formula, case, method, remark, transition-state energy relative to the gas-phase reactant [eV]
N2H4* dissociation to 2 NH2* on Mo(110) pre-covered with 10.7 O atoms/nm², 1.12 nm² cell, rev-vdW-DF2, this method missed its lab check on clean surfaces' barriers; the layer has a lower arrangement that the search missed; any barrier to entering the layer is left out, -1.07